Within hybrid DFT (HSE06), YbCeSe<sub>3</sub> (100) (space group Cmcm, #63) (6.0 Å thick film) is found to have a calculated direct gap E<sub>g</sub>,dir of 0.430 eV.
BeCd<sub>4</sub>Te<sub>5</sub> (space group Imm2, #44) was studied in hybrid DFT (HSE06), where its calculated direct gap E<sub>g</sub>,dir equals 1.792 eV.
Within hybrid DFT (HSE06), KAuI<sub>4</sub> (001) (space group P2<sub>1</sub>/c, #14) (6.8 Å thick film) is found to have a calculated direct gap E<sub>g</sub>,dir of 1.572 eV.
A sheet of W2S3Se (space group P21/m) (2 layers) was studied in HSE06@PBE, where its calculated direct gap E<sub>g</sub>,dir equals 2.186 eV.
Within hybrid DFT (HSE06), In<sub>3</sub>BAs<sub>2</sub>Sb<sub>2</sub> (010) (space group Cm, #8) (10.5 Å thick film) is found to have a calculated direct gap E<sub>g</sub>,dir of 1.211 eV.
CaBe<sub>2</sub>N<sub>2</sub> (100) (space group I4/mcm, #140) (8.3 Å thick film) was studied in TASK, where its calculated direct gap E<sub>g</sub>,dir equals 3.489 eV.
Within hybrid DFT (HSE06), ordered Mg<sub>0.2</sub>Cd<sub>0.6</sub>Hg<sub>0.2</sub>Te (010) (space group Cm, #8) (9.2 Å thick film) is found to have a calculated direct gap E<sub>g</sub>,dir of 2.156 eV.
Within hybrid DFT (HSE06), the (110) surface of Li2O (space group P42/mnm) (9.1 Å film) is found to have a calculated direct gap E<sub>g</sub>,dir of 3.244 eV.